{"formula": "Pb4S3Se", "sg": "Pmmn", "xc": "DFT (r2SCAN)", "remark": "doubtful", "m_h* (harmonic average over directions) [m0]": 0.146}
{"formula": "CdSnCl6", "sg": "R-3, no. 148", "xc": "BEEF-vdW", "remark": "doubtful", "m_h* (harmonic average over directions) [m0]": 2.306}
{"formula": "BiSb3SeTe5", "sg": "Cm, no. 8", "case": "nanosheet, 2 layers", "xc": "DFT-LDA", "m_h* (harmonic average over directions) [m0]": 0.366}
{"formula": "Cs2CoSe2F", "sg": "P-3m1, no. 164", "xc": "r²SCAN+rVV10", "remark": "doubtful", "m_h* (harmonic average over directions) [m0]": 1.359}
{"formula": "Ga2Al3PAs4", "sg": "R3m, no. 160", "xc": "r²SCAN+rVV10", "m_h* (harmonic average over directions) [m0]": 0.240}
{"formula": "Sr3Ga2P4", "sg": "C2/c", "xc": "SCAN+rVV10", "m_h* (harmonic average over directions) [m0]": 0.349}
{"formula": "W2Mo3S4Se6", "sg": "Cm, no. 8", "xc": "r²SCAN+D3(BJ)", "m_h* (harmonic average over directions) [m0]": 0.813}
{"formula": "AgCuAl2Te4", "sg": "I-42m, no. 121", "xc": "N12", "m_h* (harmonic average over directions) [m0]": 0.230}
{"formula": "Ca6HfSe2S6", "sg": "Fm-3m", "xc": "DFT (r2SCAN)", "m_h* (harmonic average over directions) [m0]": 0.639, "Hill-averaged shear modulus G_H [GPa]": 35.76, "polycrystalline Young's modulus (Hill) [GPa]": 87.44, "elastic stiffness constant C11 [GPa]": 114.9, "elastic stiffness constant C12 [GPa]": 21.38, "elastic stiffness constant C44 [GPa]": 29.84}
{"formula": "Cd3Hg2SeS4", "sg": "Imm2, no. 44", "xc": "DFT (r2SCAN)", "m_h* (harmonic average over directions) [m0]": 0.218, "formation energy referenced to the Imm2 phases of Cd3Hg2Se5 and Cd3Hg2S5 [meV/atom]": 8.481}
{"formula": "BaCa2MgSi2O8", "sg": "P-3, no. 147", "xc": "DFT (PBEsol)", "remark": "doubtful", "m_h* (harmonic average over directions) [m0]": 3.583}
{"formula": "Ga2AlPAs2", "sg": "Imm2, no. 44", "xc": "DFT (PBEsol)", "m_h* (harmonic average over directions) [m0]": 0.186, "Hill-averaged shear modulus G_H [GPa]": 44.47, "polycrystalline Young's modulus (Hill) [GPa]": 111.5, "Voigt-Reuss-Hill Poisson ratio ν_VRH": 0.254, "H_V (empirical estimate) [GPa]": 6.715}
{"formula": "AgAs2", "sg": "P21/c", "xc": "DFT (r2SCAN)", "m_h* (harmonic average over directions) [m0]": 0.405}
{"formula": "SrSbO3", "sg": "R3, no. 146", "xc": "PBEsol+D3(BJ)", "m_h* (harmonic average over directions) [m0]": 4.839}
{"formula": "W2Mo3S6Se4", "sg": "Cm, no. 8", "xc": "r²SCAN+D3(BJ)", "m_h* (harmonic average over directions) [m0]": 0.779}
{"formula": "Y2NbVSe8", "sg": "I-4, no. 82", "xc": "TM", "m_h* (harmonic average over directions) [m0]": 0.834}